First-principles data

AMSET without the carriers' screening of phonons (r²SCAN's bands fitted to HSE06's, with spin-orbit coupling) gives stannite CuGaS₄Zn₂ an electron mobility at 900 K (AMSET) of 58 cm² V⁻¹ s⁻¹, an AMSET power factor at 900 K and optimal electron doping of 5.3 μW/(cm K²), an AMSET-predicted Seebeck coefficient α at 900 K for 10¹⁹ cm⁻³ electron doping of -240 μV K⁻¹, a peak n-type ZT at 900 K with an assumed lattice thermal conductivity of 0.37, a second-best-axis μn at 900 K computed with AMSET of 57 cm² V⁻¹ s⁻¹ and an electron POP scattering rate at 900 K (undoped crystal) of 117.5 per ps.